First-principles data

According to PBE+D3(BJ), the point defect As_Se (site 5 of 6) in monoclinic ordered W0.75Mo0.25S0.5Se1.5 [Pm, no. 6] (1 in 12) has a length of lattice vector a of 5.628 angstrom, a length of lattice vector b of 3.253 angstrom, a c of 12.54 angstrom, a mean dopant–neighbour distance over the 3 closest atoms of 2.542 angstrom and a relative change in mean atomic volume of -0.590 %.
At the PBE level, the (11-20) surface plane of trigonal TlGaPAs [P3m1, no. 156] (4.1 Å film) shows a calculated energy band gap of 1.68 eV.